DFT results

Task: estimate the HSE06 hybrid DFT result for W4AlC in I422.
Answer: V/N 13.3 Å³/atom

Task: estimate the DFT-LDA result for Cu2Si in Fm-3m.
Answer: V/N 13.2 Å³/atom

Q: What does r2SCAN meta-GGA give for NiB4 in R-3m (biaxially strained by -1% in the (0001) plane)?
A: The V/N is 7.2 Å³/atom.

Task: estimate the AM05 result for SnCuGe in F-43m.
Answer: V/N 19.5 Å³/atom

Q: What does Stillinger-Weber (force field) give for CdHgS2 in P-4m2 (4 + 4 superlattice)?
A: The V/N is 25.0 Å³/atom.

Task: estimate the r2SCAN+rVV10 result for Al2TeSe in R3m.
Answer: V/N 28.1 Å³/atom

Task: estimate the N12 result for ordered In1.5Al1.5NAs2 in P3m1.
Answer: V/N 20.6 Å³/atom

Task: estimate the r2SCAN+D3(BJ) result for Li3Sn in Fm-3m (at 3 GPa).
Answer: V/N 15.6 Å³/atom